Computed values

AlGaCa6 [I4/mmm] by r2SCAN => volume 33.7 Å³/atom
ZrRb2Br5Cl [I4mm] by HSE06 => volume 35.3 Å³/atom
CdPb4S2Se3 [Cm] by PET-OMat-S (machine-learned potential) => volume 27.5 Å³/atom
ZnCd3S3Te [Cm] by Stillinger-Weber (force field) => volume 25.6 Å³/atom
ZnPt2SrGe [I-4m2] by PBEsol => volume 19.6 Å³/atom
PbAg2Te3 [Cm] by r2SCAN => volume 34.6 Å³/atom
BiSb3Si6S18 [P3] by PET-MAD-S 1.6 (machine-learned potential) => volume 26.9 Å³/atom
Mn6FeCo5 [Immm] by r2SCAN (remark: doubtful: the cell isn't fully relaxed) => volume 11.6 Å³/atom
AlCu2Ba [R-3m] by PBEsol => volume 22.2 Å³/atom
ScAl4As3Se3 [Pmm2] by r2SCAN => volume 25.4 Å³/atom
Al2RhRu [Fm-3m] by r2SCAN => volume 13.2 Å³/atom
GaPtPd5La2 [Cm] by PBEsol => volume 18.5 Å³/atom